First-principles data

crystal  space group  case  method  remark  result
4H-SiC  P63mc  Sc on Si's site next to interstitial O, 4H polytype, charge +1, spin 1, on the quasi-cubic site of Si, about C1 symmetry, nucleus: C with 3 Si at 1.82 to 1.85 Å and 1 Sc at 2.08 Å, 3.58 Å from the atom with the most spin  r2SCAN on HSE06 geometries  the ground state is unsure; in a test radical the isotropic part was over 25% off the all-electron value  A_iso(¹³C) 7.42 MHz; dipolar part of the ¹³C hyperfine interaction, (A∥ − A_iso)/2 6.50 MHz
diamond (carbon)  -  substitutional Be atom paired with a substitutional N atom, charge +1, spin 1, about C3v symmetry, nucleus: C with 3 C at 1.49 to 1.51 Å and 1 Be at 1.71 Å, with the most spin, mean of 3 alike  DFT-HSE06  -  A_iso(¹³C) 27.8 MHz; dipolar part of the ¹³C hyperfine interaction, (A∥ − A_iso)/2 16.8 MHz; spin-up minus spin-down electron count in the atom's Voronoi cell 0.271 electrons; spin-up minus spin-down s occupation in the atom's PAW sphere 0.013 electrons; p contribution to the site's PAW-sphere spin magnetisation 0.184 electrons